[a learned potential, on a structure that it relaxed and DFT didn't] LiC9 (space group No. 191), partner: Mg(0001): MLIP work of adhesion W_ad with Mg(0001) (MLIP-relaxed structure, no DFT relaxation) = 0.51 J/m2, wetting ratio with the magnesium (0001) surface predicted by a machine-learning force field on a geometry optimised by that force field and not by DFT = 0.40